Computed values

formula  symmetry  system  functional  density of states N(E) averaged over approximately EF ± 0.4 eV [states/eV per atom]
Ir7Pb6Y4  Im-3m  same cell size and shape as Y4Ir7Ge6  HSE06  0.261